Simulation summary

Crystal, Symmetry, Functional, Work function Φ [eV], experiment
Zr₂MnFe₃(202̄5) surface, "R3̄m, rhombohedral", r2SCAN, 3.58, -
cubic titanium monoxide(100) surface, -, r2SCAN, 1.87, TiO (phase not stated): work function 4.7 eV (photoemission spectroscopy)